{"formula": "Ti2SnSrO6", "sg": "#146", "xc": "r²SCAN", "elastic tensor component C13 [GPa]": 42.85, "elastic tensor component C33 [GPa]": 59.90, "elastic tensor component C44 [GPa]": 36.35, "Poisson's ratio (Voigt–Reuss–Hill average)": 0.272, "longitudinal wave velocity of the polycrystalline aggregate [km/s]": 5.274, "polycrystalline transverse sound velocity [km/s]": 2.950}
{"formula": "BiSr2I", "sg": "#166", "xc": "PBEsol", "elastic tensor component C13 [GPa]": 15.15, "elastic tensor component C33 [GPa]": 29.37, "elastic tensor component C44 [GPa]": 14.77, "Poisson's ratio (Voigt–Reuss–Hill average)": 0.255, "longitudinal wave velocity of the polycrystalline aggregate [km/s]": 2.748, "polycrystalline transverse sound velocity [km/s]": 1.576}
{"formula": "MnCoP", "sg": "P-62m", "xc": "PBEsol", "elastic tensor component C13 [GPa]": 147.8, "elastic tensor component C33 [GPa]": 336.8, "elastic tensor component C44 [GPa]": 133.3, "largest on-site spin moment [μ_B]": 2.572, "Poisson's ratio (Voigt–Reuss–Hill average)": 0.273, "longitudinal wave velocity of the polycrystalline aggregate [km/s]": 7.130}
{"formula": "Mg5ZnSSe5", "sg": "R3", "xc": "LDA", "elastic tensor component C13 [GPa]": 41.15, "elastic tensor component C33 [GPa]": 79.42, "elastic tensor component C44 [GPa]": 14.68, "Poisson's ratio (Voigt–Reuss–Hill average)": 0.368, "longitudinal wave velocity of the polycrystalline aggregate [km/s]": 4.710, "polycrystalline transverse sound velocity [km/s]": 2.151}
{"formula": "ZnAl2Fe9", "sg": "#164", "xc": "PBEsol", "elastic tensor component C13 [GPa]": 76.76, "elastic tensor component C33 [GPa]": 356.2, "elastic tensor component C44 [GPa]": 52.89, "largest on-site spin moment [μ_B]": 2.321, "Poisson's ratio (Voigt–Reuss–Hill average)": 0.355, "longitudinal wave velocity of the polycrystalline aggregate [km/s]": 5.721}
{"formula": "IrCo6Pt", "sg": "P-6m2", "xc": "LDA", "elastic tensor component C13 [GPa]": 157.2, "elastic tensor component C33 [GPa]": 484.7, "elastic tensor component C44 [GPa]": 119.2, "largest on-site spin moment [μ_B]": 1.489, "magnetocrystalline anisotropy energy E_MCA (positive favors an easy axis) [meV per atom]": 0.139, "magnetocrystalline anisotropy energy density (positive for an easy axis) [MJ/m³]": 2.008}
{"formula": "HgKN3O6", "sg": "#146", "xc": "PBEsol", "elastic tensor component C13 [GPa]": 19.24, "elastic tensor component C33 [GPa]": 20.87, "elastic tensor component C44 [GPa]": 10.95, "Poisson's ratio (Voigt–Reuss–Hill average)": 0.373, "longitudinal wave velocity of the polycrystalline aggregate [km/s]": 2.806, "polycrystalline transverse sound velocity [km/s]": 1.264}
{"formula": "HfFe4Zn2Ge", "sg": "P4/mmm", "xc": "PBEsol", "remark": "doubtful: it relaxed to a cell whose proportions differ from the given one's by over 8%", "elastic tensor component C13 [GPa]": 159.7, "elastic tensor component C33 [GPa]": 236.0, "elastic tensor component C44 [GPa]": 118.6, "largest on-site spin moment [μ_B]": 0.960, "Poisson's ratio (Voigt–Reuss–Hill average)": 0.306, "longitudinal wave velocity of the polycrystalline aggregate [km/s]": 5.369}
{"formula": "Ga2CdGeAs4", "sg": "#121", "xc": "r²SCAN", "elastic tensor component C13 [GPa]": 48.95, "elastic tensor component C33 [GPa]": 97.81, "elastic tensor component C44 [GPa]": 50.13, "Poisson's ratio (Voigt–Reuss–Hill average)": 0.257, "longitudinal wave velocity of the polycrystalline aggregate [km/s]": 4.677, "polycrystalline transverse sound velocity [km/s]": 2.676}
{"formula": "Na2HCl", "sg": "#123", "xc": "LDA", "elastic tensor component C13 [GPa]": 10.76, "elastic tensor component C33 [GPa]": 63.29, "elastic tensor component C44 [GPa]": 13.75, "Poisson's ratio (Voigt–Reuss–Hill average)": 0.237, "longitudinal wave velocity of the polycrystalline aggregate [km/s]": 5.315, "polycrystalline transverse sound velocity [km/s]": 3.120}
{"formula": "NbS2H", "sg": "#160", "xc": "HSE06+D3(BJ)", "elastic tensor component C13 [GPa]": 12.36, "elastic tensor component C33 [GPa]": 71.37, "elastic tensor component C44 [GPa]": 23.60, "Poisson's ratio (Voigt–Reuss–Hill average)": 0.220}
{"formula": "Ni8Si", "sg": "#139", "xc": "PBEsol", "elastic tensor component C13 [GPa]": 196.3, "elastic tensor component C33 [GPa]": 311.4, "elastic tensor component C44 [GPa]": 138.4, "largest on-site spin moment [μ_B]": 0.349, "Poisson's ratio (Voigt–Reuss–Hill average)": 0.319, "longitudinal wave velocity of the polycrystalline aggregate [km/s]": 6.413}
{"formula": "Fe2CsP2", "sg": "#139", "case": "on the lattice of CsFe2As2", "xc": "PBEsol", "elastic tensor component C13 [GPa]": 22.99, "elastic tensor component C33 [GPa]": 52.04, "elastic tensor component C44 [GPa]": 16.78, "Poisson's ratio (Voigt–Reuss–Hill average)": 0.200, "longitudinal wave velocity of the polycrystalline aggregate [km/s]": 3.516, "polycrystalline transverse sound velocity [km/s]": 2.154}
{"formula": "CuAg2Co", "sg": "#123", "case": "on the lattice of CoPt2Cu", "xc": "PBEsol", "elastic tensor component C13 [GPa]": 180.6, "elastic tensor component C33 [GPa]": 219.9, "elastic tensor component C44 [GPa]": 106.1, "largest on-site spin moment [μ_B]": 1.651, "Poisson's ratio (Voigt–Reuss–Hill average)": 0.363, "longitudinal wave velocity of the polycrystalline aggregate [km/s]": 5.030}
{"formula": "SrCa2N2", "sg": "P-3m1", "xc": "r²SCAN", "elastic tensor component C13 [GPa]": 51.34, "elastic tensor component C33 [GPa]": 80.02, "elastic tensor component C44 [GPa]": 51.04, "Poisson's ratio (Voigt–Reuss–Hill average)": 0.299, "longitudinal wave velocity of the polycrystalline aggregate [km/s]": 5.703, "polycrystalline transverse sound velocity [km/s]": 3.052}
{"formula": "Co5Al4Ge", "sg": "P4/mmm", "xc": "PBEsol", "elastic tensor component C13 [GPa]": 151.5, "elastic tensor component C33 [GPa]": 266.2, "elastic tensor component C44 [GPa]": 123.5, "largest on-site spin moment [μ_B]": 0.564, "Poisson's ratio (Voigt–Reuss–Hill average)": 0.284, "longitudinal wave velocity of the polycrystalline aggregate [km/s]": 6.801}
{"formula": "Al3CoMn2", "sg": "#123", "xc": "PBEsol", "elastic tensor component C13 [GPa]": 119.0, "elastic tensor component C33 [GPa]": 162.6, "elastic tensor component C44 [GPa]": 142.5, "largest on-site spin moment [μ_B]": 2.247, "magnetocrystalline anisotropy energy E_MCA (positive favors an easy axis) [meV per atom]": 0.108, "magnetocrystalline anisotropy energy density (positive for an easy axis) [MJ/m³]": 1.407}
{"formula": "SnCuAg2", "sg": "#123", "xc": "r²SCAN", "elastic tensor component C13 [GPa]": 79.02, "elastic tensor component C33 [GPa]": 129.2, "elastic tensor component C44 [GPa]": 28.67, "Poisson's ratio (Voigt–Reuss–Hill average)": 0.378, "longitudinal wave velocity of the polycrystalline aggregate [km/s]": 3.738, "polycrystalline transverse sound velocity [km/s]": 1.658}
{"formula": "Bi2CuU", "sg": "#129", "xc": "PBEsol", "remark": "not the ground state", "elastic tensor component C13 [GPa]": 58.03, "elastic tensor component C33 [GPa]": 106.8, "elastic tensor component C44 [GPa]": 43.05, "largest on-site spin moment [μ_B]": 2.206, "Poisson's ratio (Voigt–Reuss–Hill average)": 0.328, "longitudinal wave velocity of the polycrystalline aggregate [km/s]": 3.102}
{"formula": "SnBaCl4", "sg": "#123", "xc": "PBEsol", "elastic tensor component C13 [GPa]": 25.05, "elastic tensor component C33 [GPa]": 68.89, "elastic tensor component C44 [GPa]": 6.26, "Poisson's ratio (Voigt–Reuss–Hill average)": 0.366, "longitudinal wave velocity of the polycrystalline aggregate [km/s]": 3.765, "polycrystalline transverse sound velocity [km/s]": 1.732}
{"formula": "IrPd", "sg": "I41/amd", "case": "on the lattice of IrNi", "xc": "HSE06", "elastic tensor component C13 [GPa]": 458.3, "elastic tensor component C33 [GPa]": 827.5, "elastic tensor component C44 [GPa]": 255.0, "Poisson's ratio (Voigt–Reuss–Hill average)": 0.334, "longitudinal wave velocity of the polycrystalline aggregate [km/s]": 6.653, "polycrystalline transverse sound velocity [km/s]": 3.318}
{"formula": "Mn3TaHf2", "sg": "#166", "xc": "r²SCAN", "elastic tensor component C13 [GPa]": 67.10, "elastic tensor component C33 [GPa]": 255.6, "elastic tensor component C44 [GPa]": 51.12, "largest on-site spin moment [μ_B]": 2.339, "Poisson's ratio (Voigt–Reuss–Hill average)": 0.259, "longitudinal wave velocity of the polycrystalline aggregate [km/s]": 4.324}
{"formula": "VCu3S3Te", "sg": "#160", "xc": "r²SCAN", "elastic tensor component C13 [GPa]": 30.79, "elastic tensor component C33 [GPa]": 73.85, "elastic tensor component C44 [GPa]": 31.50, "Poisson's ratio (Voigt–Reuss–Hill average)": 0.248, "longitudinal wave velocity of the polycrystalline aggregate [km/s]": 4.142, "polycrystalline transverse sound velocity [km/s]": 2.397}
{"formula": "CaRhCoP2", "sg": "I-4m2", "xc": "PBEsol", "elastic tensor component C13 [GPa]": 86.88, "elastic tensor component C33 [GPa]": 235.9, "elastic tensor component C44 [GPa]": 90.32, "largest on-site spin moment [μ_B]": 0.441, "Poisson's ratio (Voigt–Reuss–Hill average)": 0.246, "longitudinal wave velocity of the polycrystalline aggregate [km/s]": 6.232}